Crystal & Symmetry & Method & Remark & Energy of mixing ΔE_mix (reference states: In2Si2O7 and Sc2Si2O7, both in space group Fd-3m) [meV atom⁻¹] \\
\hline
ScInSi2O7 & Imma & vdW-DF & doubtful: it includes the strain energy of another functional's geometry & 10.69 \\